Relaxed structures from a DFT study of an O vacancy near the interface of ZrO2/SiO2 on Si(001)

They can include metastable forms and reference structures, such as a clean host or a free molecule. Learned potentials proposed many of the starting structures, and made any amorphous part.

A periodic cell (H4O129Si122Zr33, charge +2), relaxed in r2SCAN:
288
Lattice="10.8885 0 0 0 10.8885 0 1.0815 -0.3679 38.1182" pbc="T T T"
Si 1.605 1.735 0.077
O 8.432 8.162 0.205
Si 9.556 9.343 0.243
Si 2.148 7.141 0.357
Si 4.257 9.464 0.391
Si 7.785 1.934 0.485
Si 7.287 7.061 0.538
Si 9.386 3.764 0.565
Si 4.693 4.301 0.778
Si 2.927 0.174 1.475
Si 0.385 8.249 1.514
Si 8.646 0.126 1.681
Si 0.35 2.887 1.7
Si 5.994 2.761 1.823
Si 8.449 5.488 1.815
Si 3.148 5.64 1.841
Si 5.764 8.322 1.781
Si 1.683 9.653 2.95
Si 4.356 1.434 2.96
Si 9.933 6.907 2.991
Si 7.191 9.698 3.047
Si 10.006 1.422 3.102
Si 1.713 4.208 3.087
Si 4.513 6.957 3.218
Si 7.171 4.202 3.265
Si 5.763 0.116 4.383
Si 3.084 2.82 4.397
Si 0.356 5.581 4.428
Si 3.042 8.331 4.406
Si 8.554 8.276 4.369
Si 0.412 0.056 4.456
Si 8.591 2.78 4.463
Si 5.803 5.555 4.572
Si 1.748 1.451 5.797
Si 7.141 1.457 5.766
Si 4.401 4.167 5.822
Si 9.913 4.184 5.809
Si 1.709 6.942 5.776
Si 7.216 6.94 5.821
Si 4.427 9.647 5.79
Si 9.888 9.608 5.781
Si 8.498 0.079 7.112
Si 5.792 2.811 7.143
Si 3.045 5.562 7.138
Si 3.087 0.107 7.183
Si 0.371 2.808 7.158
Si 8.539 5.536 7.176
Si 0.339 8.25 7.158
Si 5.799 8.276 7.153
Si 9.846 1.442 8.487
Si 4.458 1.463 8.534
Si 1.708 4.2 8.508
Si 7.135 4.168 8.51
Si 4.426 6.891 8.507
Si 9.883 6.897 8.546
Si 1.701 9.605 8.512
Si 7.167 9.63 8.512
Si 0.288 0.048 9.843
Si 3.091 2.862 9.849
Si 5.822 0.093 9.879
Si 8.469 2.781 9.866
Si 0.337 5.518 9.892
Si 5.774 5.52 9.879
Si 3.072 8.251 9.875
Si 8.492 8.251 9.889
Si 1.685 1.455 11.079
Si 9.802 4.164 11.204
Si 1.702 6.886 11.237
Si 7.113 6.89 11.241
Si 4.479 9.603 11.213
Si 7.143 1.426 11.302
Si 4.44 4.173 11.294
Si 9.822 9.604 11.286
Si 3.087 0.157 12.409
Si 11.165 2.721 12.435
Si 8.459 5.533 12.596
Si 3.07 5.568 12.625
Si 11.213 8.227 12.599
Si 8.43 0.018 12.714
Si 5.787 2.786 12.679
Si 5.79 8.237 12.657
Si 1.619 4.099 13.726
Si 1.785 9.665 13.732
Si 9.886 1.388 13.931
Si 4.381 1.374 13.963
Si 7.128 4.18 14.035
Si 9.836 6.88 13.98
Si 4.36 6.959 14.07
Si 7.097 9.542 14.187
Si 0.648 0.221 15.146
Si 2.695 2.561 15.08
Si 11.034 5.23 15.113
Si 8.824 3.02 15.207
Si 3.368 8.81 15.222
Si 5.948 5.791 15.34
Si 5.18 10.451 15.271
Si 8.316 7.901 15.504
O 1.658 1.415 15.63
O 9.942 4.126 15.719
O 7.136 6.814 15.795
H 0.933 5.843 16.205
O 3.077 3.406 16.417
O 8.23 2.236 16.516
O 11.243 10.238 16.512
H 5.453 -0.011 16.674
O 5.238 5.374 16.749
O 2.536 8.639 16.661
O 8.945 8.148 17.014
Si 1.322 9.354 17.488
Si 7.905 2.693 18.031
Si 2.603 3.43 17.961
O 6.469 3.448 17.995
O 10.052 5.945 18.032
O 1.083 4.02 18.118
Si 5.354 4.608 18.155
Si 9.829 7.537 18.237
O 11.276 8.262 18.231
O 2.676 1.933 18.541
O 9.231 3.506 18.535
O 1.999 10.278 18.628
O 3.844 4.235 18.655
Si 10.51 4.521 18.671
O 7.619 1.423 18.968
O 5.974 5.519 19.349
Si 2.067 0.77 19.453
O 9.084 7.767 19.695
O 0.565 1.262 19.872
O 6.714 10.049 20.015
Si 7.598 0.511 20.285
O 10.71 4.743 20.261
O 9.174 0.198 20.601
O 2.956 0.549 20.787
Si 6.323 5.117 20.877
Si 10.473 0.994 21.106
O 7.777 4.496 21.206
Si 9.173 7.971 21.302
Zr 5.936 8.745 21.277
O 5.217 4.072 21.486
O 7.061 1.22 21.636
O 6.269 6.579 21.598
O 3.205 5.684 21.796
O 10.272 8.981 21.782
Zr 9.701 4.429 21.861
O 10.065 2.358 21.963
O 4.102 8.165 22.033
O 9.312 6.557 22.144
O 7.778 8.495 22.061
O 2.732 3.092 22.159
O 11.295 0.304 22.345
Si 3.822 4.261 22.252
O 1.497 7.626 22.268
Si 2.965 7.109 22.496
O 5.381 10.199 22.574
Zr 2.996 0.978 22.699
O 11.249 4.778 23.245
Zr 0.677 9.192 23.239
Zr 7.515 6.55 23.378
O 2.591 9.915 23.382
Zr 6.53 0.823 23.504
O 4.766 1.831 23.554
O 1.627 1.792 23.942
O 3.822 4.415 23.939
O 6.409 4.918 23.942
Zr 10.427 1.53 24.03
O 8.809 4.821 24.025
O 8.385 1.948 24.09
O 3.283 7.091 24.166
O 5.837 7.518 24.178
Zr 4.43 9.136 24.196
Zr 1.782 3.806 24.297
Zr 10.369 6 24.819
O 11.429 7.806 24.822
O 10.594 10.583 24.795
O 8.662 7.394 24.863
O 6.267 10.077 24.867
Zr 7.488 3.561 25.149
Zr 4.96 5.846 25.098
O 3.764 0.21 25.244
O 10.921 3.026 25.388
O 6.479 1.627 25.56
O 1.308 5.43 25.61
Zr 4.428 2.19 25.666
O 2.645 3.027 26.097
O 5.542 3.943 26.07
Zr 2.112 7.246 26.175
O 3.69 8.681 26.15
O 6.63 6.215 26.456
O 8.6 9.684 26.56
O 3.719 5.923 26.691
O 9.697 5.921 26.704
Zr 6.839 10.568 26.731
O 1.423 0.719 26.937
Zr 8.252 7.513 26.863
Zr 10.513 10.359 26.882
O 1.263 9.067 27.039
Zr 2.997 10.406 27.029
O 7.89 3.683 27.11
O 9.888 1.394 27.196
Zr 0.917 2.67 27.332
O 4.537 1.015 27.476
O 6.45 8.787 27.624
Zr 6.385 4.896 28.011
O 9.929 7.881 28.138
O 7.219 1.022 28.238
O 1.85 6.817 28.252
O 10.332 3.844 28.359
Zr 8.796 2.411 28.506
O 2.164 3.711 28.611
O 4.801 3.67 28.605
Zr 3.298 5.391 28.712
O 7.963 6.075 28.708
Zr 9.91 5.809 28.878
O 5.14 6.384 29.022
O 10.538 10.298 29
Zr 5.475 1.758 29.133
O 2.687 9.722 29.079
Zr 11.653 8.482 29.154
O 1.007 1.736 29.547
Zr 5.71 8.329 29.486
O 7.059 3.239 29.683
O 5.292 10.462 29.668
O 10.994 6.896 30.291
O 9.281 1.921 30.412
O 3.946 1.573 30.462
Zr 2.352 2.875 30.54
O 7.338 8.222 30.485
Zr 10.793 0.451 30.741
O 2.972 4.943 30.667
Zr 3.547 10.358 30.73
O 9.424 4.677 30.908
O 4.417 8.521 31.092
O 11.675 9.351 31.078
Zr 7.88 3.25 31.539
O 0.916 3.663 31.837
O 1.82 0.849 31.857
Si 10.452 4.489 32.133
Si 7.579 8.337 32.079
Zr 11.037 7.848 32.323
O 9.592 0.101 32.372
O 7.351 1.581 32.432
O 6.827 4.724 32.389
O 2.328 7.224 32.391
O 9.043 7.819 32.396
O 7.212 9.839 32.542
O 3.37 3.383 32.69
Zr 2.37 5.21 32.689
O 11.081 5.786 32.838
O 6.393 7.455 32.833
O 3.082 9.807 32.851
Si 8.104 0.236 32.98
Zr 4.001 7.937 33.15
O 9.532 3.566 33.176
Si 2.369 0.292 33.317
O 4.594 5.909 33.282
Si 6.23 5.865 33.34
O 3.703 1.097 33.795
Si 3.527 2.678 34.117
O 11.139 8.65 34.125
O 1.246 0.391 34.468
O 8.032 0.23 34.618
O 2.287 5.334 34.64
O 7.064 5.891 34.744
Si 9.449 3.407 34.842
O 2.188 2.749 35.032
O 4.743 3.221 35.017
O 3.299 7.73 35.014
O 8.012 2.771 35.167
O 10.578 2.375 35.365
O 9.45 4.894 35.439
Si 1.134 1.636 35.524
O 9.196 7.482 35.453
Si 10.693 8.153 35.586
Si 8.375 6.108 35.691
Si 2.375 6.551 35.683
Si 7.668 1.294 35.766
O 11.761 7.036 36.068
O 6.11 1.356 36.223
Si 5.131 2.622 36.462
O 10.765 9.315 36.749
O 1.537 1.098 37.011
O 8.53 1.01 37.092
O 2.943 5.969 37.094
O 7.841 6.077 37.226
O 5.835 3.842 37.282
H 10.887 3.874 37.346
H 6.037 9.613 37.302
O 3.894 2.172 37.407
O 4.285 7.932 38.027

A periodic cell (H4O129Si122Zr33), relaxed in r2SCAN:
288
Lattice="10.8885 0 0 0 10.8885 0 1.0815 -0.3679 38.1182" pbc="T T T"
O 2.861 2.741 0.153
O 8.32 8.116 0.221
Si 4.041 3.866 0.282
Si 9.458 9.277 0.291
Si 1.599 1.742 0.412
Si 2.002 7.049 0.404
Si 4.102 9.386 0.432
Si 7.204 6.972 0.519
Si 7.508 1.807 0.572
Si 9.183 3.584 0.615
Si 2.827 0.059 1.62
Si 0.243 8.155 1.565
Si 8.477 0.03 1.729
Si 5.675 2.79 1.661
Si 3.036 5.463 1.736
Si 8.313 5.387 1.817
Si 5.633 8.198 1.76
Si 0.106 2.766 1.856
Si 4.273 1.384 2.986
Si 9.786 6.799 3.018
Si 1.533 9.54 3.015
Si 1.562 4.16 3.082
Si 4.343 6.807 3.147
Si 7.032 9.579 3.064
Si 9.785 1.303 3.205
Si 6.927 4.106 3.175
Si 5.628 0.034 4.4
Si 2.929 2.742 4.391
Si 2.913 8.195 4.404
Si 8.403 8.172 4.388
Si 0.256 -0.044 4.509
Si 8.351 2.711 4.458
Si 0.218 5.492 4.457
Si 5.647 5.471 4.553
Si 1.607 1.377 5.807
Si 6.982 1.367 5.801
Si 4.251 4.085 5.821
Si 9.734 4.096 5.795
Si 1.569 6.85 5.802
Si 7.058 6.841 5.825
Si 4.285 9.548 5.783
Si 9.736 9.504 5.814
Si 8.361 0.001 7.136
Si 2.95 0.022 7.181
Si 0.214 2.733 7.154
Si 5.637 2.734 7.16
Si 2.911 5.476 7.156
Si 8.393 5.454 7.185
Si 0.205 8.164 7.184
Si 5.661 8.195 7.16
Si 4.314 1.383 8.548
Si 9.716 1.365 8.501
Si 1.562 4.12 8.516
Si 6.999 4.087 8.522
Si 4.294 6.813 8.517
Si 1.569 9.532 8.524
Si 7.027 9.551 8.529
Si 9.744 6.812 8.562
Si 5.693 0.028 9.896
Si 11.055 -0.017 9.857
Si 8.346 2.711 9.879
Si 2.954 2.788 9.863
Si 5.648 5.449 9.889
Si 11.097 5.447 9.912
Si 2.949 8.183 9.884
Si 8.367 8.181 9.906
Si 1.56 1.385 11.104
Si 9.682 4.088 11.227
Si 1.583 6.823 11.249
Si 4.353 9.539 11.228
Si 7.025 1.362 11.317
Si 4.316 4.107 11.303
Si 6.989 6.819 11.254
Si 9.704 9.541 11.298
Si 2.966 0.09 12.433
Si 11.058 2.659 12.467
Si 2.963 5.516 12.638
Si 8.338 5.465 12.611
Si 11.107 8.177 12.611
Si 8.327 -0.035 12.731
Si 5.676 2.731 12.692
Si 5.679 8.183 12.665
Si 1.527 4.043 13.749
Si 1.667 9.611 13.778
Si 4.277 1.314 13.968
Si 9.781 1.329 13.966
Si 9.731 6.82 13.972
Si 7.012 4.123 14.067
Si 4.253 6.917 14.084
Si 6.999 9.485 14.193
Si 2.62 2.519 15.106
Si 10.937 5.187 15.112
Si 0.555 0.186 15.198
Si 8.726 2.973 15.232
Si 3.274 8.77 15.253
Si 5.088 10.401 15.278
Si 5.848 5.765 15.354
Si 8.237 7.851 15.502
O 1.565 1.39 15.653
O 9.843 4.089 15.722
O 7.056 6.768 15.808
H 0.839 5.814 16.195
O 3.051 3.335 16.446
O 8.171 2.203 16.564
O 11.191 10.243 16.595
H 5.361 -0.056 16.68
O 2.478 8.638 16.716
O 5.113 5.407 16.766
O 8.901 8.108 16.993
Si 1.277 9.356 17.564
Si 2.583 3.39 17.994
O 6.472 3.559 17.961
O 10.022 5.926 18.028
Si 7.861 2.732 18.062
O 1.062 3.992 18.114
Si 5.306 4.657 18.175
Si 9.776 7.516 18.237
O 11.217 8.252 18.268
O 2.658 1.905 18.605
O 9.225 3.488 18.551
O 3.818 4.214 18.68
Si 10.499 4.513 18.685
O 1.969 10.26 18.714
O 7.472 1.515 19.026
O 5.923 5.591 19.349
Si 2.06 0.755 19.551
O 8.997 7.753 19.67
O 11.448 1.253 19.943
O 6.642 10.108 20.036
Si 7.535 0.563 20.315
O 10.732 4.766 20.258
O 9.122 0.242 20.514
O 2.943 0.567 20.89
Si 6.371 5.207 20.861
Si 10.391 1.019 21.12
O 7.824 4.563 21.124
Si 9.193 8.01 21.267
Zr 5.964 8.825 21.365
O 5.293 4.154 21.5
O 6.35 6.668 21.581
O 10.38 8.962 21.617
O 7.077 1.233 21.706
O 3.26 5.753 21.752
O 10.026 2.409 21.938
Zr 9.722 4.468 21.872
O 4.118 8.235 21.976
O 9.325 6.608 22.131
O 7.85 8.601 22.081
O 2.859 3.138 22.207
Si 3.901 4.356 22.263
O 1.527 7.654 22.259
O 11.058 0.283 22.407
Si 3.005 7.169 22.473
O 5.33 10.322 22.642
Zr 3.164 1.018 22.809
O 11.299 4.807 23.215
Zr 0.673 9.219 23.204
Zr 7.579 6.635 23.404
O 2.567 9.954 23.374
Zr 6.589 0.871 23.609
O 4.89 1.964 23.673
O 1.624 1.8 23.828
O 3.865 4.574 23.922
O 6.471 5.008 23.944
Zr 10.437 1.537 24.048
O 8.861 4.871 24.015
O 8.42 2.01 24.095
O 3.334 7.189 24.14
O 5.879 7.619 24.138
Zr 1.855 3.82 24.239
Zr 4.428 9.204 24.229
Zr 10.425 6.019 24.83
O 11.454 7.836 24.789
O 10.635 10.609 24.847
O 8.72 7.456 24.874
O 6.261 10.146 24.951
Zr 5.023 5.932 25.096
O 3.742 0.299 25.19
Zr 7.532 3.626 25.172
O 10.989 3.079 25.35
O 6.591 1.682 25.639
O 1.381 5.467 25.567
Zr 4.539 2.207 25.819
O 2.716 3.024 25.999
O 5.592 4.013 26.069
Zr 2.133 7.308 26.141
O 3.726 8.746 26.147
O 6.7 6.265 26.459
O 3.756 6.02 26.647
O 8.606 9.761 26.617
O 9.774 5.988 26.712
Zr 6.811 -0.242 26.851
Zr 8.305 7.588 26.891
Zr 10.522 10.41 26.929
O 1.481 0.781 26.991
O 1.297 9.127 27.02
Zr 3.04 10.456 27.043
O 7.979 3.733 27.102
O 9.936 1.46 27.184
Zr 0.945 2.731 27.268
O 4.734 0.891 27.478
O 6.491 8.822 27.696
Zr 6.488 4.923 28.037
O 9.981 7.961 28.136
O 1.856 6.852 28.192
O 7.306 1.102 28.308
O 10.405 3.924 28.339
O 2.27 3.752 28.455
Zr 8.912 2.47 28.591
O 4.906 3.666 28.616
Zr 3.347 5.474 28.654
O 8.035 6.154 28.707
Zr 9.981 5.874 28.901
O 5.205 6.395 29.007
O 2.828 9.676 29.027
O 10.63 10.345 29.046
Zr 0.851 8.533 29.154
Zr 5.621 1.847 29.318
O 0.906 1.872 29.528
Zr 5.787 8.33 29.562
O 7.232 3.358 29.655
O 5.445 10.507 29.837
O 3.767 1.518 30.053
O 11.047 6.983 30.288
Zr 2.364 2.968 30.384
O 9.273 1.864 30.484
O 2.804 5.147 30.527
O 7.399 8.17 30.566
Zr 3.623 10.367 30.709
Zr 10.915 0.496 30.793
O 9.571 4.64 30.913
O 4.442 8.485 31.091
O 0.975 9.384 31.076
Zr 7.902 3.262 31.622
O 2.002 0.904 31.779
O 1.075 3.646 31.895
Si 10.599 4.489 32.146
Si 7.711 8.383 32.139
O 3.614 3.437 32.169
O 7.069 4.982 32.249
O 9.177 7.843 32.418
Zr 11.18 7.885 32.351
O 9.862 0.096 32.485
O 2.427 7.231 32.471
O 7.448 9.932 32.493
Si 5.027 2.669 32.556
Zr 2.576 5.175 32.674
O 7.717 1.662 32.758
O 11.243 5.816 32.789
O 3.261 9.903 32.91
O 4.341 1.201 33.019
O 6.509 7.592 32.979
Si 8.376 0.23 33.105
Si 2.839 0.569 33.165
O 4.725 5.958 33.181
Zr 4.071 8 33.202
O 9.751 3.6 33.258
Si 6.37 5.943 33.314
O 5.452 3.389 34.024
O 11.192 8.732 34.152
O 1.975 0.838 34.47
O 2.403 5.22 34.633
O 8.227 0.083 34.727
O 7.192 5.825 34.715
Si 9.982 3.448 34.918
O 3.394 7.626 35.048
O 11.503 2.895 35.262
O 8.775 2.521 35.424
O 9.243 7.477 35.449
O 3.486 2.602 35.519
Si 5.115 2.848 35.527
O 9.644 4.921 35.48
Si 1.972 1.99 35.62
Si 10.736 8.152 35.58
Si 7.788 1.264 35.742
O 6.183 1.6 35.693
Si 8.487 6.06 35.679
Si 2.413 6.463 35.665
O 11.8 6.995 35.96
O 5.446 3.826 36.803
O 10.788 9.242 36.813
O 1.877 1.279 37.077
O 2.847 5.883 37.121
O 8.143 0.802 37.241
O 7.868 5.99 37.179
H 5.834 9.585 37.337
H 10.746 3.645 37.404
O 4.102 7.881 38.077

A periodic cell (H4O129Si122Zr33, charge +1, net moment 1 μB), relaxed in r2SCAN:
288
Lattice="10.8885 0 0 0 10.8885 0 1.0815 -0.3679 38.1182" pbc="T T T"
O 2.862 2.749 0.178
O 8.324 8.122 0.244
Si 4.044 3.871 0.27
Si 9.463 9.281 0.276
Si 1.599 1.746 0.401
Si 2.008 7.049 0.384
Si 4.11 9.392 0.419
Si 7.209 6.972 0.507
Si 7.513 1.811 0.554
Si 9.191 3.59 0.601
Si 2.834 0.063 1.618
Si 0.249 8.157 1.565
Si 8.48 0.036 1.727
Si 5.681 2.793 1.662
Si 3.039 5.467 1.738
Si 8.32 5.387 1.816
Si 5.638 8.202 1.758
Si 0.106 2.77 1.857
Si 4.277 1.388 2.978
Si 9.792 6.802 3.009
Si 1.537 9.545 3.007
Si 1.566 4.161 3.073
Si 4.346 6.814 3.14
Si 7.038 9.582 3.054
Si 9.786 1.307 3.201
Si 6.931 4.11 3.171
Si 5.633 0.038 4.401
Si 2.934 2.744 4.394
Si 2.916 8.201 4.407
Si 8.408 8.174 4.389
Si 0.259 -0.042 4.508
Si 8.354 2.716 4.464
Si 0.22 5.493 4.458
Si 5.648 5.474 4.552
Si 1.608 1.379 5.803
Si 6.985 1.369 5.799
Si 4.255 4.088 5.818
Si 9.738 4.1 5.794
Si 7.06 6.843 5.82
Si 1.573 6.851 5.797
Si 9.74 9.506 5.811
Si 4.29 9.553 5.779
Si 8.365 0.002 7.141
Si 2.953 0.025 7.185
Si 0.218 2.735 7.16
Si 5.64 2.736 7.165
Si 2.914 5.477 7.161
Si 8.395 5.457 7.19
Si 0.208 8.165 7.188
Si 5.665 8.198 7.164
Si 4.316 1.386 8.548
Si 9.719 1.367 8.501
Si 1.565 4.121 8.517
Si 7.002 4.089 8.523
Si 4.298 6.816 8.516
Si 1.573 9.534 8.523
Si 7.03 9.552 8.529
Si 9.746 6.815 8.561
Si 5.695 0.03 9.902
Si 11.058 -0.016 9.863
Si 8.349 2.712 9.888
Si 2.956 2.79 9.872
Si 11.099 5.449 9.918
Si 5.651 5.452 9.897
Si 2.953 8.185 9.89
Si 8.369 8.181 9.913
Si 1.563 1.384 11.106
Si 9.685 4.091 11.229
Si 1.586 6.826 11.249
Si 4.357 9.538 11.229
Si 7.027 1.363 11.321
Si 4.319 4.109 11.307
Si 6.992 6.82 11.258
Si 9.706 9.542 11.3
Si 2.969 0.091 12.444
Si 11.062 2.66 12.477
Si 2.965 5.518 12.644
Si 8.34 5.464 12.625
Si 11.109 8.176 12.619
Si 8.328 -0.035 12.738
Si 5.678 2.733 12.702
Si 5.682 8.185 12.675
Si 1.529 4.048 13.751
Si 1.67 9.608 13.779
Si 4.279 1.315 13.974
Si 9.784 1.327 13.966
Si 9.735 6.82 13.977
Si 7.012 4.122 14.076
Si 4.252 6.921 14.085
Si 7.001 9.487 14.199
Si 2.621 2.524 15.116
Si 10.943 5.189 15.125
Si 0.557 0.183 15.209
Si 8.729 2.966 15.247
Si 3.274 8.773 15.266
Si 5.093 10.406 15.29
Si 5.844 5.768 15.368
Si 8.243 7.851 15.515
O 1.564 1.393 15.644
O 9.848 4.086 15.713
O 7.059 6.768 15.797
H 0.849 5.816 16.202
O 3.05 3.342 16.448
O 8.182 2.19 16.571
O 11.195 10.237 16.595
H 5.372 -0.049 16.689
O 2.477 8.636 16.718
O 5.101 5.425 16.771
O 8.907 8.107 16.995
Si 1.278 9.354 17.578
O 6.484 3.578 17.916
Si 2.585 3.39 18.003
O 10.024 5.923 18.017
Si 7.861 2.737 18.068
O 1.065 3.995 18.111
Si 5.311 4.661 18.178
Si 9.777 7.51 18.247
O 11.218 8.247 18.268
O 9.23 3.488 18.543
O 2.66 1.9 18.596
O 3.826 4.209 18.68
Si 10.502 4.514 18.693
O 1.974 10.262 18.714
O 7.443 1.537 19.035
O 5.934 5.588 19.347
Si 2.066 0.757 19.559
O 8.994 7.747 19.669
O 0.567 1.257 19.942
O 6.643 10.111 20.029
Si 7.533 0.566 20.314
O 10.735 4.775 20.259
O 9.126 0.256 20.483
O 2.954 0.569 20.889
Si 6.379 5.21 20.864
Si 10.39 1.024 21.114
O 7.831 4.562 21.115
Si 9.195 8.013 21.268
Zr 5.967 8.832 21.369
O 5.299 4.157 21.497
O 6.359 6.674 21.576
O 10.389 8.964 21.597
O 7.088 1.227 21.71
O 3.266 5.753 21.746
O 10.026 2.414 21.929
Zr 9.724 4.471 21.88
O 4.122 8.235 21.967
O 9.328 6.612 22.13
O 7.857 8.61 22.08
O 2.867 3.138 22.203
Si 3.907 4.357 22.261
O 1.531 7.655 22.251
O 11.044 0.281 22.402
Si 3.009 7.17 22.467
O 5.328 10.328 22.641
Zr 3.174 1.02 22.814
O 11.305 4.811 23.211
Zr 0.675 9.219 23.195
Zr 7.583 6.643 23.406
O 2.567 9.956 23.368
Zr 6.594 0.871 23.613
O 4.897 1.97 23.674
O 1.624 1.8 23.819
O 3.868 4.577 23.919
O 6.477 5.013 23.94
Zr 10.439 1.537 24.046
O 8.866 4.873 24.009
O 8.423 2.014 24.093
O 3.337 7.191 24.135
O 5.882 7.624 24.133
Zr 1.859 3.821 24.235
Zr 4.428 9.206 24.227
Zr 10.43 6.02 24.828
O 11.459 7.836 24.782
O 10.639 10.609 24.844
O 8.726 7.459 24.873
O 6.262 10.146 24.95
Zr 5.026 5.935 25.091
O 3.743 0.303 25.182
Zr 7.536 3.628 25.169
O 10.993 3.081 25.344
O 6.596 1.683 25.641
O 1.385 5.467 25.564
Zr 4.543 2.212 25.818
O 2.719 3.025 25.994
O 5.596 4.016 26.063
Zr 2.136 7.309 26.135
O 3.728 8.748 26.143
O 6.705 6.265 26.455
O 3.76 6.023 26.643
O 8.609 9.761 26.614
O 9.777 5.987 26.71
Zr 6.814 -0.245 26.849
Zr 8.309 7.589 26.889
Zr 10.524 10.412 26.923
O 1.483 0.783 26.989
O 1.298 9.128 27.014
Zr 3.041 10.458 27.036
O 7.981 3.732 27.1
O 9.939 1.462 27.178
Zr 0.946 2.734 27.261
O 4.736 0.89 27.474
O 6.498 8.817 27.693
Zr 6.49 4.924 28.031
O 9.984 7.96 28.134
O 1.856 6.851 28.188
O 7.309 1.099 28.307
O 10.407 3.923 28.338
O 2.272 3.75 28.453
Zr 8.913 2.469 28.585
O 4.908 3.661 28.606
Zr 3.347 5.474 28.645
O 8.037 6.152 28.705
Zr 9.983 5.874 28.895
O 5.206 6.392 29.005
O 2.829 9.673 29.019
O 10.632 10.345 29.043
Zr 0.853 8.534 29.146
Zr 5.622 1.845 29.307
O 0.909 1.872 29.529
Zr 5.793 8.326 29.556
O 7.231 3.355 29.652
O 5.443 10.5 29.828
O 3.773 1.516 30.056
O 11.047 6.986 30.288
Zr 2.369 2.966 30.379
O 9.272 1.862 30.483
O 2.806 5.148 30.524
O 7.404 8.17 30.564
Zr 3.622 10.362 30.7
Zr 10.916 0.497 30.787
O 9.573 4.637 30.913
O 4.445 8.482 31.09
O 0.984 9.385 31.071
Zr 7.903 3.259 31.613
O 2.008 0.904 31.779
O 1.081 3.647 31.894
Si 10.604 4.488 32.142
Si 7.714 8.387 32.136
O 3.62 3.439 32.168
O 7.077 4.981 32.25
Zr 11.182 7.883 32.335
O 9.179 7.849 32.425
O 9.868 0.095 32.485
O 2.43 7.233 32.469
O 7.449 9.936 32.491
Si 5.033 2.671 32.551
Zr 2.58 5.177 32.66
O 7.725 1.669 32.77
O 11.246 5.817 32.787
O 3.272 9.906 32.91
O 4.347 1.211 33.036
O 6.513 7.594 32.978
Si 8.381 0.231 33.099
Si 2.848 0.57 33.16
O 4.729 5.959 33.178
Zr 4.077 8.002 33.188
O 9.76 3.599 33.261
Si 6.373 5.945 33.307
O 5.456 3.397 34.024
O 11.206 8.727 34.148
O 1.983 0.839 34.47
O 2.401 5.216 34.629
O 8.234 0.081 34.727
O 7.195 5.828 34.714
Si 9.988 3.449 34.912
O 3.402 7.627 35.049
O 11.507 2.897 35.274
O 8.786 2.521 35.438
O 3.492 2.604 35.537
Si 5.12 2.85 35.516
O 9.649 4.92 35.487
O 9.252 7.477 35.46
Si 1.976 1.993 35.611
Si 2.42 6.463 35.649
Si 10.748 8.148 35.568
Si 7.793 1.265 35.731
O 6.189 1.606 35.7
Si 8.493 6.06 35.667
O 11.811 6.999 35.977
O 5.449 3.827 36.803
O 10.79 9.243 36.809
O 1.88 1.282 37.077
O 2.858 5.88 37.113
O 8.14 0.799 37.238
O 7.874 5.991 37.176
H 5.84 9.591 37.326
H 10.77 3.665 37.404
O 4.108 7.885 38.083
